Computed values

Formula & System & Theory & Remark & log10 of the pre-exponential factor for the reaction from the adsorbed state in s⁻¹ at 250 °C & log10 of the surface reaction rate constant relative to the adsorbed state, k in s⁻¹, T = 250 °C \\
\hline
bare W(110) & reaction HfCp2Me2 → Hf(C5H5)2Me* + Me* (HfCp2Me2 = bis(cyclopentadienyl)dimethylhafnium) at a full inhibitor layer of butanethiol (bound by BuSH → C4H9S* + ½ H2; 6.1 per nm²), 1.48 nm² cell, gas at 10 Pa & transition-state theory on r²SCAN+rVV10 & not checked against measurements; a surface atom is drawn up, over an unknown barrier; from a constrained structure, not a true saddle; with estimated vibrations & 10.0 & -68.0 \\